DFT results

* exchange reaction SiBr4(g) + BH3(g) → SiHBr3(g) + BH2Br(g): PW6B95-D3(BJ)//ωB97X-D3(BJ) (remark: not checked against measurements) heat of reaction ΔH at 298 K -10.9 kJ mol⁻¹
* supported In_2 cluster on hydroxylated α-Al2O3(0001) at a bridging-OH density of 15.3 nm⁻², lowest-energy geometry found, no chemical reaction with the support: HSE06+D3(BJ)//r2SCAN+rVV10 (remark: the same calculation in r2SCAN+rVV10 missed its lab check) energy gain per atom on clustering of isolated adatoms (positive if clustering is favorable) 0.27 eV, energy to remove one atom from the cluster as an isolated adatom 0.54 eV, per-atom atomisation energy of the adsorbed cluster into gas-phase atoms, leaving the clean slab 1.37 eV
* H-transfer step from adsorbed CH3CH2CH3 to the Ru(0001) surface, CH3CH2CH3* → CH3CH2CH2* + H*: rev-vdW-DF2 length of the breaking C-H bond in the transition state 1.60 angstrom, abs(ν_imag) at the TS, rigid slab 938 cm^-1, net Bader charge of the adsorbate at the transition state -0.14 e, ΔE_ZPE‡ for the forward reaction -0.17 eV
* amorphous form of SnO2: HSE06 on r2SCAN+rVV10 cells (remark: a learned potential made the glass) calculated E_LUMO − E_HOMO, including tail states 2.26 eV
* OH/4H-SiC(0001) (1 ML, Si on-top sites), band of the Si-O stretch of OH bonded to Si (mixed with the motion of the slab's own bonds; 2 modes per cell) at the reacting site before the step O-H* + SiMe3(NMe2) → O-SiMe3* + HNMe2, cell area 1.0 nm²: PBEsol (remark: an idealized termination) intensity-weighted band center in the harmonic approximation 846 cm^-1
* the reaction W(OH)F4* → WOF4* + H* on Si-terminated tetragonal WSi2(112): harmonic transition-state theory on optB88-vdW//rev-vdW-DF2 (remark: the same calculation in rev-vdW-DF2 missed its lab check on barriers) log₁₀ of the forward rate constant kf (s⁻¹) at 200 °C -0.2, log₁₀ of the forward rate constant kf (s⁻¹) at 300 °C 2.2, log₁₀ of the forward rate constant kf (s⁻¹) at 400 °C 3.9
* the reaction CH3CHOH* → CH3CHO* + H* on W(110): rev-vdW-DF2 (remark: this method missed its lab check) forward activation barrier from the adsorbed reactant 0.52 eV
* a Si dangling bond (backed by one Ge, one O and one Si) near the interface of HfO2/SiO2 on Si0.75Ge0.25(001) strained to Si, 0.6 Å into the Si0.75Ge0.25 from interface 1, the upper (001) face of Si0.75Ge0.25 against SiO2, total charge 0, reaction: Si-H + NH3 → Si-NH2 + H2: HSE06 (remark: one path at one site in one model; an end point may not be fully relaxed; more than one step, with one saddle converged; not checked against measurements) ΔETS relative to a lone neutral passivated DB and NH3 gas 2.07 eV
* S substituting for Ni at the metastable form of the coincidence interface of Si-terminated NiSi2(111) with N-terminated TiN(111), Γ = 1/0.88 atoms/nm², 7:12 interface supercell, twisted by 10.9°, TiN lattice strained -2.8% and -2.8%: RPBE (remark: not checked against measurements; an idealized interface, with no sites tried inside the TiN; the clean interface may be only metastable) solute binding energy at the most stable site relative to a substitutional site in bulk NiSi2, negative if bound -2.93 eV
* CO on a (2×1)-O overlayer at threefold hollows on Mo(110), θ_O = 1/2 ML, adsorbed as the whole molecule, 0.89 per square nanometre: r2SCAN+rVV10 net Bader charge of the adsorbate -0.43 e, work function shift upon adsorption 0.23 eV
* wurtzite-type CoO(0001) surface with a bridging OH coverage of 5.7 nm⁻² (model of the native oxide of Co), reaction O-H* + HfCl4 → O-HfCl3* + HCl, 1.40 nm² supercell: optB88-vdW//r2SCAN+rVV10 (remark: not checked against measurements; other bonds change too; this method nearly closes the oxide's gap) E(adsorbed products) − E(separated reactants) -2.06 eV, E(separated products) − E(separated reactants) -1.65 eV, desorption energy of the gaseous by-product 0.41 eV
* Rh(CO)⁺ + N2 + 2e⁻ channel in electron ionization of gas-phase Rh(CO)(N2): ωB97M-V//ωB97X-D3(BJ) (remark: not checked against measurements) Eth (thermochemical, 0 K) 8.40 eV
* amorphous In-Ga-Zn oxide (In:Ga:Zn = 5:1:3), O atom (bonded to 4 In; 3.89 Å from the defect) at an O vacancy holding one H (charge +1; as H on metal; the missing O was bonded to 3 In and 1 Zn; nearest metals In at 2.0 Å, In at 2.2 Å, Zn at 2.2 Å, In at 2.7 Å and In at 3.5 Å): r2SCAN (remark: not checked against measurements; a learned potential made the glass; without the cell's charged background, about 0.2 eV higher per unit of positive charge; with the core hole its sign may differ) initial-state oxygen 1s core-electron binding energy minus its mean value in the film without defects 0.54 eV, initial-state contribution to the O 1s binding energy shift, referenced to the same atom with no defect present 0.03 eV
* organosilicate glass (SiCOH) in porous form (methyl:Si = 2:3, cell formula Si27C18O45H54), over 5 supercells of 144 atoms each: PBE0-D3(BJ) on r2SCAN+rVV10 geometries (remark: the glass is a bond-switching model) calculated median energy gap at the Gamma point, counting tail states 7.77 eV
* gas-phase dissociative electron attachment e⁻ + Sn(OH)(dmamp) → Sn(OH) + dmamp⁻, dmamp: 1-dimethylamino-2-methyl-2-propoxo: r2SCAN-D4//ωB97X-D3(BJ) (remark: not checked against measurements) Eth (thermochemical, 0 K) 2.20 eV
* (111)-oriented polar orthorhombic Hf0.5Zr0.5O2 (space group Pca2_1) between short-circuited (0001)-oriented ruthenium electrodes, tFE = 6 cation layers, ordered cations, hcp-Ru strained to the FE lattice, abrupt monodomain model, P vs. cubic fluorite, 1/2 extra O per outermost cation at the FE/top electrode interface, P_down state: HSE06 band edges on the r2SCAN+rVV10 line-up (remark: this method missed its lab check) conduction-band offset from the electrode Fermi level (P away from the interface) 2.75 eV, electron Schottky barrier height with polarization pointing toward the interface 2.49 eV, EF − EV at the interface that the polarisation points away from 2.98 eV, p-type SBH (polarization into the interface) 3.25 eV